Simulation summary

HISS run on (100) BiSb₃Te₆ surface (Imm2), 4.3 Å thick film (remark: doubtful: it includes the strain energy of another functional's geometry) finished: specific surface energy = 0.08 J m⁻²
SevenNet-l3i5+D3(BJ) (machine-learned potential) run on V2O5 (P21/c), sheet, 1 layer finished: cleaving energy = 0.35 J m⁻²
r²SCAN run on Sc₈SiAs₃Te₄ (R3̄m), I incorporated on the Te sublattice (site 1 of 2), on 1 of 8 sublattice sites finished: density of states N(E) averaged over approximately E_F ± 0.4 eV = 0.434 states/eV per atom
HSE run on Ag₆GeSO₈ (I4₁/amd) finished: calculated band-gap energy = 0.79 eV
HSE run on La₂YScO₆ (lanthanum yttrium scandium oxide) (Pm) finished: calculated max. energy gap near E_F = 5.263 eV, calculated energy gap between occupied and unoccupied states = 5.263 eV
GGA-PBEsol run on ordered In₀.₂₅Al₀.₇₅P₀.₇₅As₀.₂₅ (R3m) finished: calculated max. energy gap near E_F = 1.127 eV, calculated energy gap between occupied and unoccupied states = 1.127 eV
SevenNet-l3i5+D3(BJ) (machine-learned potential) run on Hg₃Cd₄SeTe₆ (P1), Sb incorporated on the Te sublattice (site 3 of 6), on 1 of 12 sublattice sites finished: energy of substitution = 0.80 eV
GGA-PBEsol run on IrCu, (110) film, about 8 Å thick ({110} on the underlying tetragonal axes) finished: a-axis lattice constant = 3.825 Å, b lattice parameter = 7.007 Å, mean distance to the closest neighbouring atom = 2.513 Å, out-of-plane distance between the outermost atoms = 5.628 Å
GGA-PBEsol run on Ag2ZnIn2S5 (Cm), (010) surface, 7.9 Å film finished: specific surface energy = 0.42 J m⁻²
r²SCAN run on Au₃Ba₆AsP₂ (Immm) (remark: doubtful) finished: hole effective mass m_h* harmonically averaged over directions = 0.258 mₑ
HSE run on Ca2Pt3AgGe4 (P-4m2) finished: density of states N(E) averaged over approximately E_F ± 0.4 eV = 0.352 states/eV per atom
HSE run on cubic rubidium nickel trifluoride (Pm3̄m), neutral missing Ni atom, periodic cell with 30 atoms (remark: doubtful: a hybrid seldom loses a moment, so this one has probably kept a false state from its start) finished: calculated max. energy gap near E_F = 2.835 eV, calculated energy gap between occupied and unoccupied states = 0.000 eV, total spin magnetic moment of the cell = 0.000 μ_B, largest on-site spin moment = 1.763 μ_B